Calculated properties

InGaZnO₄ (space group #10), Va(In)-W(In) pair, Ga and Zn ordered in rows, charge 0, on the In site with 6 O at 2.15 to 2.21 Å and the In site with 6 O at 2.17 to 2.23 Å, atom: O with 1 W at 1.83 Å, 1 Ga at 2.07 Å and 1 In at 2.43 Å, 1.8 Å from the defect by r2SCAN ΔSCF (remark: such values missed their lab check) => O 1s BE shift referenced to the same crystallographic site in the pristine host 0.87 eV, O 1s core-level shift with respect to the site-averaged pristine bulk value 0.77 eV, initial-state contribution to the O 1s core-level shift relative to the same site in the perfect crystal 1.08 eV, core-hole screening component of the oxygen 1s XPS chemical shift vs. the same crystallographic site in the defect-free crystal -0.21 eV
amorphous In-Ga oxide (In:Ga = 3:1), O atom (of a hydroxyl; neighbours In at 2.17 Å (which has 6 O), Ga at 2.17 Å (6 O), In at 2.34 Å (5 O); H at 0.979 Å; 0.98 Å from the defect) at an O vacancy holding two H (charge +2; as one H on metal and a hydroxyl; the missing O was bonded to 3 In; nearest metals In at 1.8 Å, In at 2.2 Å, In at 2.3 Å, In at 3.7 Å and In at 3.7 Å) by r2SCAN ΔSCF (remark: a learned potential made the glass; without the cell's charged background, about 0.2 eV higher per unit of positive charge) => O 1s core-level binding energy shift relative to the O average in the defect-free film 1.48 eV
amorphous oxide of In and Ga in the atomic ratio 1:2, O atom (neighbours Ga at 2.03 Å (which has 5 O), In at 2.08 Å (5 O), In at 2.11 Å (6 O), Ga at 2.12 Å (6 O)), quenched structure 2, no defects by HSE06 ΔSCF on r2SCAN geometries (remark: not checked against measurements; a learned potential made the glass) => O 1s core-level binding energy shift relative to the O average in the defect-free film -0.60 eV
amorphous InGaZnO_x (In/Ga/Zn molar ratio 2/2/1), O atom (of a hydroxyl; neighbours Zn at 1.98 Å (which has 4 O), In at 2.16 Å (5 O); H at 0.983 Å; 0.98 Å from the defect) at interstitial H (charge -1; as a hydroxyl; nearest metals In at 2.5 Å, Zn at 2.5 Å, In at 2.9 Å, Zn at 3.0 Å and In at 3.2 Å) by r2SCAN ΔSCF (remark: a learned potential made the glass; metals trap two of the electrons, and in HSE06 such forms are almost never as stable as charge +1; includes a lasting rearrangement of the glass; without the cell's charged background, about 0.2 eV higher per unit of positive charge) => O 1s core-level binding energy shift relative to the O average in the defect-free film 0.66 eV
amorphous InGaZnO_x (In/Ga/Zn molar ratio 1/1/2), O atom (neighbours Ga at 1.88 Å (which has 4 O), In at 2.09 Å (6 O), In at 2.16 Å (5 O); 2.43 Å from the defect) at interstitial H (charge -1; as H on metal; nearest metals Ga at 1.6 Å, Ga at 2.4 Å, In at 2.4 Å, Zn at 2.5 Å and Zn at 3.2 Å) by r2SCAN ΔSCF (remark: not checked against measurements; a learned potential made the glass; usually not the lowest form at this charge; without the cell's charged background, about 0.2 eV higher per unit of positive charge) => O 1s core-level binding energy shift relative to the O average in the defect-free film -0.64 eV
pristine (0001) facet of α-phase Al₂O₃, O atom (bonded to H and C, and to Al of the surface; donating an H bond to O) of intact adsorbed acetylacetone (enol), coverage = 0.73/nm2 by HSE06 ΔSCF on r2SCAN+rVV10 geometries (remark: not checked against measurements; at best metastable, as a reacted form is lower) => core-level O 1s binding-energy shift (relative to O bonded to H and C in gaseous Hacac) 1.60 eV
amorphous oxide of In and Zn in the atomic ratio 5:1, O atom (neighbours In at 2.09 Å (which has 4 O), In at 2.13 Å (4 O), In at 2.26 Å (6 O), In at 2.34 Å (6 O); 2.61 Å from the defect) at an O vacancy (charge +2; the missing O was bonded to 3 In and 1 Zn; nearest metals Zn at 2.5 Å, In at 2.6 Å, In at 2.7 Å, In at 2.7 Å and In at 3.0 Å) by r2SCAN ΔSCF (remark: not checked against measurements; a learned potential made the glass; without the cell's charged background, about 0.2 eV higher per unit of positive charge) => O 1s core-level binding energy shift relative to the O average in the defect-free film 0.79 eV
amorphous InGaZnO_x (In/Ga/Zn molar ratio 1/3/2), O atom (neighbours Ga at 1.92 Å (which has 4 O), Ga at 1.94 Å (4 O), Zn at 2.00 Å (4 O), In at 2.27 Å (5 O); 2.62 Å from the defect) at an O vacancy holding one H (charge +1; as H on metal; the missing O was bonded to 2 In, 1 Ga and 1 Zn; nearest metals Ga at 1.7 Å, In at 2.1 Å, In at 2.6 Å, Zn at 2.6 Å and Ga at 3.7 Å) by HSE06 ΔSCF on r2SCAN geometries (remark: not checked against measurements; a learned potential made the glass; without the cell's charged background, about 0.2 eV higher per unit of positive charge) => O 1s core-level binding energy shift relative to the O average in the defect-free film 1.04 eV
α-cristobalite SiO2(101) with 4.9 single silanols per nm², O atom (in C7H19HfN2O; bonded to C and Hf; accepting an H bond from O) of the adsorbed product of the step O-Hf(NEtMe)3* + MeOH → O-Hf(NEtMe)2(OMe)* + HNEtMe (earlier: Hf(NEtMe)4 binds at O-H and loses NEtMe as HNEtMe), coverage 0.61 per nm² by HSE06 ΔSCF on r2SCAN+rVV10 geometries (remark: not checked against measurements; the product may have lower forms) => O 1s core-level shift relative to O bonded to H and C in gas-phase methanol -2.32 eV
a-HfO₂ on monolayer MoS₂, O atom (bonded to 1 H at 0.96 Å and 2 Hf at 2.12 to 2.18 Å; 1.2 Å into the amorphous HfO2 from the interface) in a stack by r2SCAN ΔSCF on HSE06+D3(BJ) geometries (remark: atoms' shifts narrowly missed their lab check; one small model of the interface) => oxygen 1s binding energy minus its average over the interior of the amorphous HfO₂ layer 1.56 eV
amorphous InGaZnO_x (In/Ga/Zn molar ratio 3/1/1), O atom (of a hydroxyl; neighbours In at 2.12 Å (which has 5 O), In at 2.31 Å (6 O); H at 0.979 Å; 0.98 Å from the defect) at interstitial H (charge +1; as a hydroxyl; nearest metals In at 2.5 Å, Ga at 2.6 Å, In at 2.7 Å, In at 2.7 Å and In at 2.8 Å) by HSE06 ΔSCF on r2SCAN geometries (remark: a learned potential made the glass; without the cell's charged background, about 0.2 eV higher per unit of positive charge) => O 1s core-level binding energy shift relative to the O average in the defect-free film 1.44 eV
amorphous InGaZnO_x (In/Ga/Zn molar ratio 5/1/6), O atom (of a hydroxyl; neighbours Zn at 2.07 Å (which has 4 O), Zn at 2.11 Å (4 O), In at 2.23 Å (5 O); H at 0.992 Å; 0.99 Å from the defect) at interstitial H (charge -1; as a hydroxyl; nearest metals Zn at 2.1 Å, In at 2.4 Å, Zn at 2.5 Å, Zn at 2.6 Å and Zn at 2.9 Å) by r2SCAN ΔSCF (remark: a learned potential made the glass; the structure isn't a minimum in HSE06; it may ionize in a larger cell; metals trap two of the electrons, and in HSE06 such forms are almost never as stable as charge +1; includes a lasting rearrangement of the glass; without the cell's charged background, about 0.2 eV higher per unit of positive charge) => O 1s core-level binding energy shift relative to the O average in the defect-free film 1.82 eV
(001)-oriented monoclinic HfO₂ between (001)-oriented Ti₃AlC electrodes, O atom (bonded to 1 Al at 1.87 Å and 2 Hf at 2.02 to 2.21 Å; 1.7 Å into the monoclinic HfO2(001) from the electrode's outer plane) in a stack by LAK ΔSCF on r2SCAN geometries (remark: atoms' shifts narrowly missed their lab check; one small model of the interface; the stack's own moments are left out; the shift's zero is unsure by a few tenths of an eV) => O 1s binding energy shift relative to the average in monoclinic HfO₂(001) at 3 to 5.5 Å from the metal -0.78 eV
amorphous Ga₂O₃, O atom (of a hydroxyl; neighbours Ga at 1.90 Å (which has 4 O), Ga at 2.15 Å (5 O); H at 0.970 Å; 0.97 Å from the defect) at interstitial H (charge +1; as a hydroxyl; nearest metals Ga at 2.4 Å, Ga at 2.6 Å, Ga at 2.6 Å, Ga at 3.1 Å and Ga at 3.4 Å) by LAK ΔSCF on r2SCAN geometries (remark: a learned potential made the glass; includes a lasting rearrangement of the glass; without the cell's charged background, about 0.2 eV higher per unit of positive charge) => O 1s core-level binding energy shift relative to the O average in the defect-free film 1.92 eV
amorphous InGaZnO_x (In/Ga/Zn molar ratio 2/1/1), O atom (of those within 4 Å) whose 1s level changes most at interstitial H (charge -1) by r2SCAN ΔSCF (remark: not checked against measurements; a learned potential made the glass; without the cell's charged background, about 0.2 eV higher per unit of positive charge; some sites include a lasting rearrangement of the glass; most sites probably have a lower form) => mean shift in O 1s core-electron binding energy (ΔCEBE) across the 3 sites whose first coordination shell is 1 In, 1 Ga and 1 Zn, measured from the O average in the defect-free film -0.28 eV
amorphous HfO2 on amorphous InGaZn4O7, O atom (bonded to 2 Zn at 2.02 to 2.12 Å, 1 Hf at 2.10 Å and 1 In at 2.34 Å; 2.7 Å from the defect's centre; 1.0 Å into the amorphous InGaZn4O7 from the interface) at an O vacancy with added F (charge +1; 0.3 Å into the amorphous InGaZn4O7 from the interface) in a stack by PBEsol ΔSCF on HSE06 geometries (remark: atoms' shifts narrowly missed their lab check; one small model of the interface) => change in the same atom's O 1s binding energy on introducing the defect 0.43 eV, initial-state part of the defect-induced O 1s BE shift (same atom, with vs. without the defect) 0.47 eV, final-state component of the O 1s CLS vs. the same atom in the defect-free cell -0.04 eV
amorphous InGaZnO_x (In/Ga/Zn molar ratio 4/1/1), O atom (of those within 4 Å) whose 1s level changes most at an O vacancy (charge +2) by r2SCAN ΔSCF (remark: not checked against measurements; a learned potential made the glass; without the cell's charged background, about 0.2 eV higher per unit of positive charge; some sites include a lasting rearrangement of the glass) => mean shift in O 1s core-electron binding energy (ΔCEBE) across 16 sites, measured from the oxygen average in the defect-free film 0.40 eV, O 1s binding energy minus its mean over O atoms in the defect-free film, lowest of 16 sites -0.28 eV, highest of 16 site-resolved oxygen 1s binding-energy shifts, with the oxygen mean in the defect-free film taken as zero 0.82 eV, ΔBE(O 1s) vs. the defect-free film's O mean, avg. of the 3 sites bonded to 2 In + 1 Ga 0.48 eV, mean shift in O 1s core-electron binding energy (ΔCEBE) across the 3 sites whose first coordination shell is 2 In, 1 Ga and 1 Zn, measured from the O average in the defect-free film 0.71 eV, O 1s core-level shift (CLS) averaged over the 3 sites with 3 In as bonded neighbours and referenced to the mean O binding energy in the defect-free film 0.05 eV
HfO₂ on Al₂O₃ (both amorphous), O atom (bonded to 1 Al at 1.76 Å and 3 Hf at 1.98 to 2.77 Å; 2.2 Å from the defect's centre; 0.3 Å into the amorphous HfO2 from the interface) at an O vacancy (charge 0; 0.5 Å into the amorphous Al2O3 from the interface) in a stack by r2SCAN ΔSCF on HSE06 geometries (remark: atoms' shifts narrowly missed their lab check; one small model of the interface) => EB − ⟨EB⟩ for O 1s (average taken inside the amorphous HfO₂ without the defect) 0.57 eV
SiO₂ film on the Si(001) substrate in model 4, O atom (bonded to 2 Si at 1.62 to 1.66 Å with an angle of 132°; 3.5 Å from the defect's centre; 1.2 Å into the amorphous SiO2 from the interface) at a Si dangling bond (backed by three Si, a model of the Pb1 centre) (charge -1; 0.5 Å into the Si from the interface) in a stack by PBEsol ΔSCF on HSE06 geometries (remark: atoms' shifts narrowly missed their lab check; one small model of the interface) => change in the same atom's O 1s binding energy on introducing the defect -0.60 eV, initial-state part of the defect-induced O 1s BE shift (same atom, with vs. without the defect) -0.58 eV, final-state component of the O 1s CLS vs. the same atom in the defect-free cell -0.02 eV
diamond cubic Si, Oᵢ-Hᵢ pair, charge +1, atom: O with 2 Si at 1.61 to 1.66 Å, part of the defect by HSE06 ΔSCF on r2SCAN geometries (remark: such values missed their lab check; one k-point can split like atoms by about 0.3 eV) => O 1s core-level shift with respect to the oxygen interstitial in the 0 charge state 0.82 eV
amorphous InGaZnO_x (In/Ga/Zn molar ratio 1/3/6), O atom (of a hydroxyl; neighbours Ga at 1.99 Å (which has 4 O), Zn at 2.03 Å (4 O), Zn at 2.15 Å (4 O); H at 0.969 Å; 0.97 Å from the defect) at interstitial H (charge +1; as a hydroxyl; nearest metals Ga at 2.4 Å, Zn at 2.4 Å, Zn at 2.6 Å, Ga at 3.2 Å and Zn at 3.4 Å) by HSE06 ΔSCF on r2SCAN geometries (remark: a learned potential made the glass; without the cell's charged background, about 0.2 eV higher per unit of positive charge) => O 1s core-level binding energy shift relative to the O average in the defect-free film 2.07 eV
monoclinic HfO₂, Hfᵢ defect, charge 0, atom: O with 4 Hf at 2.10 to 2.19 Å, 2.1 Å from the defect by r2SCAN ΔSCF (remark: such values missed their lab check) => O 1s BE shift referenced to the same crystallographic site in the pristine host 0.42 eV, O 1s core-level shift with respect to the site-averaged pristine bulk value 0.18 eV, initial-state contribution to the O 1s core-level shift relative to the same site in the perfect crystal 0.56 eV, core-hole screening component of the oxygen 1s XPS chemical shift vs. the same crystallographic site in the defect-free crystal -0.14 eV
hydroxylated m-ZrO₂(1̄11) at a bridging OH coverage of 4.5 nm⁻², O atom (bonded to C, and to Zr of the surface; accepting an H bond from O) of intact adsorbed hexafluoroacetylacetone (enol), coverage = 0.75/nm2 by HSE06 ΔSCF on r2SCAN+rVV10 geometries (remark: not checked against measurements; at best metastable, as a reacted form is lower; a bond of the surface opens) => core-level O 1s binding-energy shift (relative to O bonded to C in gaseous Hhfac) -2.65 eV
amorphous oxide of In and Zn in the atomic ratio 1:5, O atom (neighbours Zn at 1.97 Å (which has 4 O), Zn at 2.03 Å (5 O), In at 2.21 Å (6 O), In at 2.22 Å (6 O); 3.74 Å from the defect) at an O vacancy (charge +2; the missing O was bonded to 3 In; nearest metals In at 2.1 Å, In at 2.3 Å, In at 2.9 Å, Zn at 2.9 Å and Zn at 3.1 Å) by r2SCAN ΔSCF (remark: not checked against measurements; a learned potential made the glass; includes a lasting rearrangement of the glass; without the cell's charged background, about 0.2 eV higher per unit of positive charge) => O 1s core-level binding energy shift relative to the O average in the defect-free film -0.67 eV